DFT results

Ni(CO)₄ adsorbed on the hydroxylated α-Al₂O₃ (0001) surface (15.3 bridging OH nm⁻²) (coverage 0.73 per nm², intact) was studied in r2SCAN+rVV10, where its deformation energy of the surface equals 0.02 eV, its deformation energy of the adsorbate equals 0.02 eV, its interaction energy of the deformed adsorbate and surface equals -0.57 eV and its nonlocal dispersion term of the adsorption energy equals -0.33 eV.

atomic S adsorbed on amorphous HfO2 with 6.7 OH per nm² (coverage 0.84 per nm²) was studied in r2SCAN+rVV10 (remark: one small patch, and a learned potential made the glass; a bond of the surface opens), where its deformation energy of the surface equals 1.41 eV, its interaction energy of the deformed adsorbate and surface equals -3.62 eV, its nonlocal dispersion term of the adsorption energy equals -0.19 eV, its zero-point energy change on adsorption equals 0.05 eV and its highest harmonic wavenumber of the adsorbate equals 704 cm-1.

the N₂H₄ adsorption complex on clean Ru(0001) (coverage 0.99 per nm², intact) was studied in r2SCAN+rVV10, where its deformation energy of the surface equals 0.09 eV, its deformation energy of the adsorbate equals 0.36 eV, its interaction energy of the deformed adsorbate and surface equals -2.35 eV, its nonlocal dispersion term of the adsorption energy equals -0.34 eV, its zero-point energy change on adsorption equals 0.08 eV and its highest harmonic wavenumber of the adsorbate equals 3485 cm-1.

Co(CO)₃(NO)/RuAl(110), clean surface (coverage 1.00 per nm², intact) was studied in r2SCAN+rVV10 (remark: at best metastable, as a reacted form is lower in r2SCAN+rVV10), where its deformation energy of the surface equals 0.59 eV, its deformation energy of the adsorbate equals 3.49 eV, its interaction energy of the deformed adsorbate and surface equals -8.17 eV and its nonlocal dispersion term of the adsorption energy equals -0.70 eV.

Within r2SCAN+rVV10, the O₂ adsorption complex on clean Ir(111) (coverage 0.98 per nm², intact) is found to have a deformation energy of the surface of 0.24 eV, a deformation energy of the adsorbate of 0.88 eV, an interaction energy of the deformed adsorbate and surface of -2.48 eV, a nonlocal dispersion term of the adsorption energy of -0.19 eV, a zero-point energy change on adsorption of 0.05 eV and a highest harmonic wavenumber of the adsorbate of 778 cm-1.

H₂O adsorbed at the bare (10-10) face of β-Si₃N₄ (coverage 0.76 per nm², intact) was studied in r2SCAN+rVV10, where its deformation energy of the surface equals 0.30 eV, its deformation energy of the adsorbate equals 0.04 eV, its interaction energy of the deformed adsorbate and surface equals -1.84 eV, its nonlocal dispersion term of the adsorption energy equals -0.10 eV, its zero-point energy change on adsorption equals 0.11 eV and its highest harmonic wavenumber of the adsorbate equals 3770 cm-1.

CF₂ on dried a-SiO₂, free OH density 1.4 × 10¹⁴ cm⁻², with strained, exposed Si (coverage 0.69 per nm², intact) was studied in r2SCAN+rVV10 (remark: one small patch, and a learned potential made the glass; the surface is metastable, as it has a lower form; at best metastable, as a reacted form is lower in r2SCAN+rVV10), where its deformation energy of the surface equals 0.02 eV, its deformation energy of the adsorbate equals 0.01 eV, its interaction energy of the deformed adsorbate and surface equals -0.45 eV, its nonlocal dispersion term of the adsorption energy equals -0.12 eV, its zero-point energy change on adsorption equals 0.04 eV and its highest harmonic wavenumber of the adsorbate equals 1259 cm-1.

Within r2SCAN+rVV10, GaMe3 adsorbed on Si(111), with one CH3 on each top Si atom (coverage 0.87 per nm², intact) is found to have a deformation energy of the surface of 0.00 eV, a deformation energy of the adsorbate of 0.01 eV, an interaction energy of the deformed adsorbate and surface of -0.45 eV and a nonlocal dispersion term of the adsorption energy of -0.26 eV.

atomic O adsorbed on TiN(111), with a full layer of O in the places of the next N (coverage 1.08 per nm²) was studied in r2SCAN+rVV10 (remark: an idealized termination; a bond of the surface opens), where its deformation energy of the surface equals 2.36 eV, its interaction energy of the deformed adsorbate and surface equals -7.76 eV, its nonlocal dispersion term of the adsorption energy equals 0.06 eV, its zero-point energy change on adsorption equals 0.08 eV and its highest harmonic wavenumber of the adsorbate equals 1059 cm-1.

AlMe2Cl adsorbed on bare anatase TiO2(001) (coverage 0.78 per nm², intact) was studied in r2SCAN+rVV10 (remark: the real surface's reconstruction is left out; at best metastable, as a reacted form is lower in r2SCAN+rVV10), where its deformation energy of the surface equals 2.18 eV, its deformation energy of the adsorbate equals 3.90 eV, its interaction energy of the deformed adsorbate and surface equals -9.27 eV and its nonlocal dispersion term of the adsorption energy equals -0.48 eV.

the WOCl₄/cubic TaN(100) adsorption system (bare surface, distorted) (coverage 0.65 per nm², intact) was studied in r2SCAN+rVV10 (remark: partly dissociated, with a bond stretched by over 18%; distant slab atoms move, so it may depend on the cell's size; the thin slab distorts; the surface is metastable, as it has a lower form), where its deformation energy of the surface equals 2.68 eV, its deformation energy of the adsorbate equals 5.40 eV, its interaction energy of the deformed adsorbate and surface equals -14.76 eV, its nonlocal dispersion term of the adsorption energy equals -0.78 eV, its zero-point energy change on adsorption equals 0.03 eV and its highest harmonic wavenumber of the adsorbate equals 713 cm-1.

Si(nPr)(OMe)3 adsorbed on hydroxylated monoclinic ZrO2(-111), with 4.5 bridging OH per nm² (coverage 0.75 per nm², intact) was studied in r2SCAN+rVV10 (remark: a bond of the surface opens), where its deformation energy of the surface equals 0.77 eV, its deformation energy of the adsorbate equals 3.19 eV, its interaction energy of the deformed adsorbate and surface equals -6.26 eV and its nonlocal dispersion term of the adsorption energy equals -0.82 eV.

HCl adsorbed on GaAs(100)-(2×2), ending in As-S pairs (coverage 0.78 per nm², intact) was studied in r2SCAN+rVV10, where its deformation energy of the surface equals 0.02 eV, its deformation energy of the adsorbate equals 0.02 eV, its interaction energy of the deformed adsorbate and surface equals -0.41 eV, its nonlocal dispersion term of the adsorption energy equals -0.13 eV, its zero-point energy change on adsorption equals 0.03 eV and its highest harmonic wavenumber of the adsorbate equals 2461 cm-1.

hexafluorobutadiene adsorbed on bare Cu(111) (coverage 1.14 per nm², intact) was studied in r2SCAN+rVV10, where its deformation energy of the surface equals 0.15 eV, its deformation energy of the adsorbate equals 2.80 eV, its interaction energy of the deformed adsorbate and surface equals -3.63 eV and its nonlocal dispersion term of the adsorption energy equals -0.62 eV.

Within r2SCAN+rVV10, XeF₂ on Ge(100)-(2×1) with each dimer atom capped by a single Cl (coverage 0.78 per nm², intact) (remark: at best metastable, as a reacted form is lower in r2SCAN+rVV10) is found to have a deformation energy of the surface of 0.12 eV, a deformation energy of the adsorbate of 0.03 eV, an interaction energy of the deformed adsorbate and surface of -0.64 eV, a nonlocal dispersion term of the adsorption energy of -0.24 eV, a zero-point energy change on adsorption of 0.02 eV and a highest harmonic wavenumber of the adsorbate of 547 cm-1.

Ta(NMe2)5 adsorbed on bare β-Ga2O3(010) (coverage 0.73 per nm², intact) was studied in r2SCAN+rVV10 (remark: partly dissociated, with a bond stretched by over 18%; the surface is metastable, as it has a lower form; at best metastable, as a reacted form is lower in r2SCAN+rVV10), where its deformation energy of the surface equals 1.68 eV, its deformation energy of the adsorbate equals 4.32 eV, its interaction energy of the deformed adsorbate and surface equals -9.47 eV and its nonlocal dispersion term of the adsorption energy equals -1.14 eV.

AlCl₃ adsorbed on bare tetragonal SrTiO₃(001) with SrO termination (coverage 0.83 per nm², intact) was studied in r2SCAN+rVV10 (remark: the real surface's reconstruction is left out), where its deformation energy of the surface equals 0.77 eV, its deformation energy of the adsorbate equals 0.99 eV, its interaction energy of the deformed adsorbate and surface equals -6.26 eV, its nonlocal dispersion term of the adsorption energy equals -0.32 eV, its zero-point energy change on adsorption equals 0.04 eV and its highest harmonic wavenumber of the adsorbate equals 838 cm-1.

Within r2SCAN+rVV10, AlMe2Cl adsorbed on the bare Ta(110) surface (coverage 0.81 per nm², intact) (remark: at best metastable, as a reacted form is lower in r2SCAN+rVV10) is found to have a deformation energy of the surface of 0.37 eV, a deformation energy of the adsorbate of 1.69 eV, an interaction energy of the deformed adsorbate and surface of -4.44 eV and a nonlocal dispersion term of the adsorption energy of -0.46 eV.

Within r2SCAN+rVV10, HCl on a suspended single layer of MoSe₂ (coverage 0.66 per nm², intact) is found to have a deformation energy of the surface of 0.00 eV, a deformation energy of the adsorbate of 0.00 eV, an interaction energy of the deformed adsorbate and surface of -0.17 eV, a nonlocal dispersion term of the adsorption energy of -0.09 eV, a zero-point energy change on adsorption of 0.02 eV and a highest harmonic wavenumber of the adsorbate of 2795 cm-1.

Within r2SCAN+rVV10, MoCl5 adsorbed on hydroxylated wurtzite ZnO(10-10), with 3.0 terminal OH, 3.0 bridging OH and 3.0 H2O per nm² (coverage 0.75 per nm², intact) (remark: at best metastable, as a reacted form is lower in r2SCAN+rVV10; a bond of the surface opens) is found to have a deformation energy of the surface of 4.17 eV, a deformation energy of the adsorbate of 1.97 eV, an interaction energy of the deformed adsorbate and surface of -9.04 eV, a nonlocal dispersion term of the adsorption energy of -0.59 eV, a zero-point energy change on adsorption of 0.02 eV and a highest harmonic wavenumber of the adsorbate of 867 cm-1.

the HBr adsorption complex on clean Co(0001) (coverage 1.19 per nm², intact) was studied in r2SCAN+rVV10 (remark: at best metastable, as a reacted form is lower in r2SCAN+rVV10), where its deformation energy of the surface equals 0.04 eV, its deformation energy of the adsorbate equals 0.00 eV, its interaction energy of the deformed adsorbate and surface equals -0.41 eV, its nonlocal dispersion term of the adsorption energy equals -0.20 eV, its zero-point energy change on adsorption equals 0.02 eV and its highest harmonic wavenumber of the adsorbate equals 2484 cm-1.

H₂O on the GaN(0001) surface with 3/4 ML NH₂ and 1/4 ML NH₃ on the top Ga atoms (coverage 0.95 per nm², intact) was studied in r2SCAN+rVV10 (remark: the slab has an unscreened polarization field), where its deformation energy of the surface equals 0.08 eV, its deformation energy of the adsorbate equals 0.02 eV, its interaction energy of the deformed adsorbate and surface equals -0.47 eV, its nonlocal dispersion term of the adsorption energy equals -0.08 eV, its zero-point energy change on adsorption equals 0.07 eV and its highest harmonic wavenumber of the adsorbate equals 3858 cm-1.

Within r2SCAN+rVV10, acetylacetone (enol) adsorbed on fluorinated bixbyite Y2O3(111), with 3.1 bridging F per nm² (coverage 0.52 per nm², intact) (remark: at best metastable, as a reacted form is lower in r2SCAN+rVV10) is found to have a deformation energy of the surface of 1.30 eV, a deformation energy of the adsorbate of 2.23 eV, an interaction energy of the deformed adsorbate and surface of -5.16 eV and a nonlocal dispersion term of the adsorption energy of -0.49 eV.

W(CO)6 adsorbed on bare Cu2O(111) (coverage 0.81 per nm², intact) was studied in r2SCAN+rVV10 (remark: the surface is metastable, as it has a lower form; a bond of the surface opens), where its deformation energy of the surface equals 3.13 eV, its deformation energy of the adsorbate equals 2.38 eV, its interaction energy of the deformed adsorbate and surface equals -6.88 eV and its nonlocal dispersion term of the adsorption energy equals -0.64 eV.